Computed values

Compound	Symmetry	System	Method	Remark	Result	measured
cubic MnTaVGe	F-43m	-	DFT (LDA)	-	density of states N(E) averaged over approximately E_F ± 0.2 eV 1.227 states/eV per atom; mean Fermi speed 2.500 10⁵ m/s	-
tetragonal In3VTi4	I4/mmm	+3% uniaxial deformation along [100], cell otherwise fixed	hybrid DFT (HSE06)	-	density of states N(E) averaged over approximately E_F ± 0.2 eV 0.361 states/eV per atom; strain energy 10.13 meV per atom; σ (uniaxial, tension positive) 5.887 GPa	-
orthorhombic Pt8VTa	Cmmm	in the unit cell of ZrTaPt8	optB88-vdW	doubtful: the average over energy may be far from the value at the Fermi level itself, and can even change the other way	density of states N(E) averaged over approximately E_F ± 0.2 eV 1.268 states/eV per atom	-
tetragonal Bi2Sc2Rb2S	I4/mmm	-	DFT-PBEsol	-	density of states N(E) averaged over approximately E_F ± 0.2 eV 0.254 states/eV per atom	-
tetragonal Y2Mg	I4/mmm	+2.25% (100) biaxial strain, out-of-plane dimension fixed	DFT (r2SCAN)	-	density of states N(E) averaged over approximately E_F ± 0.2 eV 1.355 states/eV per atom; mean Fermi speed 2.209 10⁵ m/s; strain energy 8.359 meV per atom; average in-plane stress (tensile positive) 1.884 GPa	-
rhombohedral ReF6	R-3	-	vdW-DF2	-	density of states N(E) averaged over approximately E_F ± 0.2 eV 1.002 states/eV per atom; degree of spin polarisation around E_F 99.66 %; largest local magnetic moment (spin contribution) 0.708 μ_B	-
tetragonal NiAl2Mn2Co3	P-4m2	-	WC	-	density of states N(E) averaged over approximately E_F ± 0.2 eV 0.440 states/eV per atom; degree of spin polarisation around E_F 58.74 %; largest local magnetic moment (spin contribution) 2.759 μ_B	-
tetragonal MnGeO2	P4/nmm	-	r2SCAN+rVV10	-	density of states N(E) averaged over approximately E_F ± 0.2 eV 0.070 states/eV per atom; degree of spin polarisation around E_F 61.21 %; largest local magnetic moment (spin contribution) 4.420 μ_B	-
PdAu2In4	R-3m	-	hybrid DFT (HSE06)	-	density of states N(E) averaged over approximately E_F ± 0.2 eV 0.364 states/eV per atom	-
tetragonal CuPt5P	P4/mmm	under uniaxial strain of +2.4% in the [100] direction	BEEF-vdW	-	density of states N(E) averaged over approximately E_F ± 0.2 eV 0.822 states/eV per atom; strain energy 3.129 meV per atom; σ (uniaxial, tension positive) 2.831 GPa	-
orthorhombic IrCuMo4WTa	Pmm2	-	HISS	doubtful: the average over energy may be far from the value at the Fermi level itself, and can even change the other way	density of states N(E) averaged over approximately E_F ± 0.2 eV 0.632 states/eV per atom	-
cubic PbTh	Pm-3m	-	WC	-	density of states N(E) averaged over approximately E_F ± 0.2 eV 1.757 states/eV per atom	-
tetragonal SnAuCu	I4/mmm	-	v2-sregTM	-	density of states N(E) averaged over approximately E_F ± 0.2 eV 0.298 states/eV per atom	-
MnPtNi2	P4/mmm	-	v2-sregTM	-	density of states N(E) averaged over approximately E_F ± 0.2 eV 0.631 states/eV per atom; mean Fermi speed 3.664 10⁵ m/s; degree of spin polarisation around E_F 4.78 %; largest local magnetic moment (spin contribution) 3.420 μ_B	-
Sr3WSe6	C2/m	-	WC	-	density of states N(E) averaged over approximately E_F ± 0.2 eV 0.258 states/eV per atom	-
trigonal Al3Co2	P-3m1	-	LDA (VWN)	-	density of states N(E) averaged over approximately E_F ± 0.2 eV 0.781 states/eV per atom	-
rhombohedral Mn3Si2	R-3m	-	DFT-PBEsol	-	density of states N(E) averaged over approximately E_F ± 0.2 eV 0.935 states/eV per atom; degree of spin polarisation around E_F 60.94 %; largest local magnetic moment (spin contribution) 1.000 μ_B; magnetocrystalline anisotropy energy (positive for an easy axis) -0.045 meV per atom; E_MCA/V (easy axis positive) -0.585 MJ/m³; orbital moment m_orb of the most strongly magnetic element 0.011 μ_B	-
orthorhombic VNb2Ti3GeSi2	Amm2	-	HSE03	-	density of states N(E) averaged over approximately E_F ± 0.2 eV 0.584 states/eV per atom	-
tetragonal NiZrGe4	P4/mmm	-	rMS-RPBEl	-	density of states N(E) averaged over approximately E_F ± 0.2 eV 0.434 states/eV per atom	-
rock-salt InP	-	-	hybrid DFT (HSE06)	-	density of states N(E) averaged over approximately E_F ± 0.2 eV 0.417 states/eV per atom; mean Fermi speed 8.241 10⁵ m/s	-
monoclinic SnHgAs	C2	-	SCAN	-	density of states N(E) averaged over approximately E_F ± 0.2 eV 0.369 states/eV per atom	-
cubic AlMn	Pm-3m	-	MS1	-	density of states N(E) averaged over approximately E_F ± 0.2 eV 0.538 states/eV per atom; mean Fermi speed 5.355 10⁵ m/s; degree of spin polarisation around E_F -31.46 %; largest local magnetic moment (spin contribution) 3.169 μ_B	AlMn (τ, P4/mmm): ordered moment = 1.94 μB (for Mn)
monoclinic Pd3Si4	C2/m	+2% (001) biaxial strain, out-of-plane dimension fixed	DFT-PBEsol	-	density of states N(E) averaged over approximately E_F ± 0.2 eV 0.334 states/eV per atom; average in-plane stress (tensile positive) 5.837 GPa	-
tetragonal CuV5	P4/mmm	-	DFT (r2SCAN)	-	density of states N(E) averaged over approximately E_F ± 0.2 eV 1.252 states/eV per atom	-
orthorhombic Sn2Si2CGe3	Cmm2	strained +1.5% in shear between [001] and [010]	vdW-DF-C09	-	density of states N(E) averaged over approximately E_F ± 0.2 eV 0.142 states/eV per atom	-
tetragonal Al5Co3PtIr	P4mm	-	DFT (r2SCAN)	doubtful	density of states N(E) averaged over approximately E_F ± 0.2 eV 0.334 states/eV per atom	-
hexagonal Pd6TiY2	P6/mmm	in the unit cell of Y2TiCu6	DFT (LDA)	-	density of states N(E) averaged over approximately E_F ± 0.2 eV 1.011 states/eV per atom; degree of spin polarisation around E_F 2.96 %; largest local magnetic moment (spin contribution) 0.299 μ_B	-
orthorhombic PdCuNi5Ir	Immm	-	DFT-PBEsol	-	density of states N(E) averaged over approximately E_F ± 0.2 eV 1.494 states/eV per atom; degree of spin polarisation around E_F -35.49 %; largest local magnetic moment (spin contribution) 0.424 μ_B	-
rhombohedral W3Ta2	R-3m	under uniaxial strain of -1.5% in the [0001] direction	DFT-PBEsol	-	density of states N(E) averaged over approximately E_F ± 0.2 eV 0.501 states/eV per atom; strain energy 3.797 meV per atom; σ (uniaxial, tension positive) -4.660 GPa	-
hexagonal Zr4O2SbS	P-6m2	strained +2.25% in shear between [0001] and [1-100]	WC	-	density of states N(E) averaged over approximately E_F ± 0.2 eV 0.514 states/eV per atom	-
tetragonal CuCa3N2O	P4/mmm	-	v2-sregTM	-	density of states N(E) averaged over approximately E_F ± 0.2 eV 0.548 states/eV per atom	-
bcc Cr	-	+0.5% biaxial strain parallel to (001)	DFT-PBEsol	-	density of states N(E) averaged over approximately E_F ± 0.2 eV 0.699 states/eV per atom; mean Fermi speed 5.241 10⁵ m/s; strain energy 0.692 meV per atom; average in-plane stress (tensile positive) 2.851 GPa	-